Calculated properties

Crystal	Symmetry	Case	Functional	Remark	Result
trigonal Al₆As₅Sb	P3m1, #156	neutral V_As defect (site 2 of 5), 48-atom host supercell	r²SCAN	-	mean outward relaxation of the nearest neighbours around the defect -0.177 angstrom; max. displacement of host atoms 0.431 angstrom
tetragonal In₂GaP₂Sb(100) surface	I4̄m2, #119	8.4 Å thin film	LDA	-	valence band maximum below the vacuum level 4.69 eV
InGaSe2	Pmn21	-	AM05	-	formation energy per atom -0.45 eV atom⁻¹
orthorhombic Zr₄Nb₄BiSb₃	Amm2, #38	-	PET-OMat-S (machine-learned potential)	-	cell volume per atom 21.7 Å3/atom
Nb3N	Pnma	(100) surface, 13.7 Å film	PBEsol	-	density of states within about 0.2 eV of the Fermi energy 0.631 states/eV per atom
trigonal Bi₅SbS₄Te₅	P3m1, #156	As_S defect (site 1 of 4), 1/12 substitution	LDA	doubtful: it includes the strain energy of another functional's geometry	substitution energy 0.95 eV
monoclinic SrPd₃Si	C2/m, #12	Pt_Pd defect (12-fold site), 1/18 substitution	rev-vdW-DF2	doubtful: it includes the strain energy of another functional's geometry	substitution energy -0.27 eV
tetragonal Be₂SnGeP₄(100) surface	I4̄, #82	10.5 Å thin film	vdW-DF2	doubtful: the cells may differ in a second way, such as a distortion that only some of them made, so their differences needn't come from the stated change	theoretical E_g 0.95 eV
tetragonal Li₂BaAs₂	I4/mmm, #139	-	r²SCAN	-	lattice constant a 4.547 angstrom; c-axis length 10.67 angstrom
trigonal Al₄P₂AsSb	P3m1, #156	-	HSE06	-	theoretical E_g 1.05 eV
tetragonal CaRhN(110) surface	P4/mmm, #123	10.1 Å thin film	BLYP	-	WF 2.84 eV
monoclinic Co₂Pt₅Ni₅	C2/m, #12	neutral Nᵢ defect, 36-atom host supercell	r²SCAN+rVV10	-	density of states within about 0.4 eV of the Fermi energy 0.945 states/eV per atom; degree of spin polarisation around E_F -56.25 %; highest spin magnetic moment among all atomic sites 2.172 μB